Simulation summary

## monoclinic Ga₆In₂P₇As in Cm, #8, neutral P antisite on the Ga site (site 4 of 4), 32-atom cell, from the pure elements
MACE-MPA-0+D3(BJ) (machine-learned potential) results
formation energy: 2.22 eV

## monoclinic Ti₄Pb₂O₉Cl₂ in C2/m, #12
SevenNet-0 (machine-learned potential) results
formation energy: -2.48 eV per atom

## rhombohedral SrBiO₃ (strontium bismuth oxide) in R3̄, #148, (112̄0) surface plane, 12.2 Å film
rVV10 results
electron affinity: 3.94 eV

## rhombohedral intermetallic Rh₂Co₄Pt in R3m, #160
PET-OMat-S (machine-learned potential) results
lowest optical phonon at the zone centre (negative if imaginary): 51.31 cm⁻¹